We ran r2SCAN meta-GGA on rhombohedral VPt2Al4 (space group R-3m) and found that its saturation magnetization is 0.27 T and its electron spin polarisation at ε_F is 33 %.